Calculated properties

Calculations on ZrSr₃F₁₀ [Cmcm] with r2SCAN yield a hydrostatic pressure coefficient of the energy gap of 2.8 meV/GPa, a theoretical volume deformation potential of the band gap a_V of -0.21 eV, a theoretical dE_g^dir/d ln V of -0.21 eV and a B of 76.0 GPa.
With r²SCAN+rVV10, we obtain for Ni₂TaSb₂ [Pnma] an electronic density of states at the Fermi level N(E_F) of 0.50 per eV per atom.